Computed values

* NiVF$_{6}$ [#148], same cell size and shape as NiWF$_{6}$: r²SCAN (remark: doubtful: the run may have ended in a false, metastable or unconverged electronic or spin state) D(E) averaged from about 0.2 eV below to about 0.2 eV above E$_{F}$ 0.665 states/eV per atom, spin polarization around the Fermi energy 100 %
* Ru2Ir [P-6m2]: r2SCAN+SOC D(E) averaged from about 0.2 eV below to about 0.2 eV above E$_{F}$ 0.779 states/eV per atom
* FeNi$_{3}$Al$_{4}$ [#123], (100) plane strained biaxially by +2.4%, remaining dimensions unchanged: r²SCAN D(E) averaged from about 0.2 eV below to about 0.2 eV above E$_{F}$ 0.581 states/eV per atom, E(ε) − E(0) 16.00 meV/atom, direction-averaged in-plane stress σ$_{ip}$ (positive for tension) 8.639 GPa
* HfTa$_{2}$W$_{3}$ [#164]: r²SCAN D(E) averaged from about 0.2 eV below to about 0.2 eV above E$_{F}$ 0.957 states/eV per atom, directionally averaged bare plasma frequency 6.016 eV, in-plane Drude plasma frequency 6.219 eV, intraband plasma energy for polarisation parallel to the c axis 5.589 eV, orientationally averaged ρλ figure of merit 7.431 10⁻¹⁶ Ω m², basal-plane ρλ 7.027 10⁻¹⁶ Ω m²
* YSc$_{2}$GaN [#123]: vdW-DF2 D(E) averaged from about 0.2 eV below to about 0.2 eV above E$_{F}$ 0.469 states/eV per atom, directionally averaged bare plasma frequency 2.988 eV, in-plane Drude plasma frequency 2.968 eV, intraband plasma energy for polarisation parallel to the c axis 3.028 eV, orientationally averaged ρλ figure of merit 20.18 10⁻¹⁶ Ω m², basal-plane ρλ 20.25 10⁻¹⁶ Ω m²
* Ti2AgAl3 [Cmmm], +1.5% biaxial strain in the (010) plane: HSE D(E) averaged from about 0.2 eV below to about 0.2 eV above E$_{F}$ 0.291 states/eV per atom, E(ε) − E(0) 4.531 meV/atom, direction-averaged in-plane stress σ$_{ip}$ (positive for tension) 2.945 GPa
* ZrIrAuAl [F-43m]: DFT-LDA D(E) averaged from about 0.2 eV below to about 0.2 eV above E$_{F}$ 0.585 states/eV per atom, mean magnitude of the group velocity on the Fermi surface 4.719 10⁵ m/s
* Mg2Sc2Cu4B [I4/mmm]: MGGAC D(E) averaged from about 0.2 eV below to about 0.2 eV above E$_{F}$ 0.494 states/eV per atom
* Ge$_{5}$Si$_{2}$C [#156], uniaxially strained by +1.5% along [11$\bar{2}$0], zero transverse strain: r²SCAN D(E) averaged from about 0.2 eV below to about 0.2 eV above E$_{F}$ 0.062 states/eV per atom, E(ε) − E(0) 2.192 meV/atom, σ$_{uniaxial}$ (tensile > 0) 2.375 GPa
* Sr$_{2}$Ag [#139], same cell size and shape as Ba$_{2}$Ag: HSE (remark: doubtful) D(E) averaged from about 0.2 eV below to about 0.2 eV above E$_{F}$ 0.847 states/eV per atom
* WSnS$_{2}$Se$_{2}$ [#164], same cell size and shape as VSnS$_{2}$Se$_{2}$: HSE D(E) averaged from about 0.2 eV below to about 0.2 eV above E$_{F}$ 0.178 states/eV per atom
* ZrNbWPd [#71], -2% [010] uniaxial strain: optB88-vdW D(E) averaged from about 0.2 eV below to about 0.2 eV above E$_{F}$ 0.741 states/eV per atom
* In2B2P3As [P-4m2]: r²SCAN D(E) averaged from about 0.2 eV below to about 0.2 eV above E$_{F}$ 0.095 states/eV per atom
* YAu$_{4}$In [#65]: SOGGA11 D(E) averaged from about 0.2 eV below to about 0.2 eV above E$_{F}$ 0.357 states/eV per atom
* Ba2IrCu [R3m]: mBEEF D(E) averaged from about 0.2 eV below to about 0.2 eV above E$_{F}$ 0.479 states/eV per atom
* AgYScAl [#216], same cell size and shape as MgYScAl: HISS D(E) averaged from about 0.2 eV below to about 0.2 eV above E$_{F}$ 0.440 states/eV per atom, mean magnitude of the group velocity on the Fermi surface 4.619 10⁵ m/s
* OsPt$_{4}$ [#87]: GGA-PBEsol D(E) averaged from about 0.2 eV below to about 0.2 eV above E$_{F}$ 0.988 states/eV per atom, Voigt–Reuss–Hill shear modulus 135.6 GPa, Young's modulus (Voigt–Reuss–Hill average) 356.0 GPa, elastic stiffness coefficient c$_{11}$ 474.2 GPa, elastic stiffness coefficient c$_{12}$ 229.2 GPa, elastic stiffness coefficient c$_{13}$ 249.6 GPa
* Co$_{2}$NiIn$_{3}$ [#12]: DFT-LDA D(E) averaged from about 0.2 eV below to about 0.2 eV above E$_{F}$ 0.671 states/eV per atom
* AlRhH6 [R-3m]: HSE D(E) averaged from about 0.2 eV below to about 0.2 eV above E$_{F}$ 0.084 states/eV per atom
* Ni2CuIn [Fm-3m]: MS-B86bl D(E) averaged from about 0.2 eV below to about 0.2 eV above E$_{F}$ 0.609 states/eV per atom, mean magnitude of the group velocity on the Fermi surface 4.913 10⁵ m/s, ΔE (vs. I4/mmm phase) 25.33 meV/atom
* Sn$_{2}$GeSi [#42], (100) plane strained biaxially by -1.5%, remaining dimensions unchanged: r2SCAN+D3(BJ) D(E) averaged from about 0.2 eV below to about 0.2 eV above E$_{F}$ 0.070 states/eV per atom
* W2VS3Se3 [Cm]: HSE06+D3(BJ) D(E) averaged from about 0.2 eV below to about 0.2 eV above E$_{F}$ 0.261 states/eV per atom
* PdIn [#221], (111) plane strained biaxially by +2%, remaining dimensions unchanged: GGA-PBEsol D(E) averaged from about 0.2 eV below to about 0.2 eV above E$_{F}$ 0.377 states/eV per atom, mean magnitude of the group velocity on the Fermi surface 9.394 10⁵ m/s, E(ε) − E(0) 11.91 meV/atom, direction-averaged in-plane stress σ$_{ip}$ (positive for tension) 5.315 GPa
* TiCrN [#129]: r2SCAN+rVV10 D(E) averaged from about 0.2 eV below to about 0.2 eV above E$_{F}$ 0.545 states/eV per atom
* TaMo$_{5}$ [#123]: WC D(E) averaged from about 0.2 eV below to about 0.2 eV above E$_{F}$ 0.549 states/eV per atom
* ZrPt$_{7}$ [#225]: GGA-PBEsol D(E) averaged from about 0.2 eV below to about 0.2 eV above E$_{F}$ 0.983 states/eV per atom, Voigt–Reuss–Hill shear modulus 78.66 GPa, Young's modulus (Voigt–Reuss–Hill average) 214.7 GPa, elastic stiffness coefficient c$_{11}$ 334.7 GPa, elastic stiffness coefficient c$_{12}$ 228.6 GPa, elastic stiffness coefficient c$_{44}$ 102.5 GPa
* RuRh4Ti5 [P4/mmm]: r²SCAN D(E) averaged from about 0.2 eV below to about 0.2 eV above E$_{F}$ 1.096 states/eV per atom
* Zr2PdSb3 [P-4m2], +3% biaxial strain in the (001) plane: HSE D(E) averaged from about 0.2 eV below to about 0.2 eV above E$_{F}$ 0.416 states/eV per atom, E(ε) − E(0) 21.54 meV/atom, direction-averaged in-plane stress σ$_{ip}$ (positive for tension) 4.895 GPa
* ZrTaV$_{2}$Ge$_{2}$ [#99]: GGA-PBEsol D(E) averaged from about 0.2 eV below to about 0.2 eV above E$_{F}$ 0.428 states/eV per atom, Voigt–Reuss–Hill shear modulus 66.31 GPa, Young's modulus (Voigt–Reuss–Hill average) 177.6 GPa, elastic stiffness coefficient c$_{11}$ 229.8 GPa, elastic stiffness coefficient c$_{12}$ 208.2 GPa, elastic stiffness coefficient c$_{13}$ 106.2 GPa
* NbTiMo4 [Cmmm]: TM D(E) averaged from about 0.2 eV below to about 0.2 eV above E$_{F}$ 0.587 states/eV per atom
* HfZrMoCo [#99]: r²SCAN D(E) averaged from about 0.2 eV below to about 0.2 eV above E$_{F}$ 0.846 states/eV per atom, mean magnitude of the group velocity on the Fermi surface 3.854 10⁵ m/s, spin polarization around the Fermi energy -4.36 %, largest on-site spin moment 1.264 μB
* NbWV$_{4}$ [#216]: AM05 D(E) averaged from about 0.2 eV below to about 0.2 eV above E$_{F}$ 0.537 states/eV per atom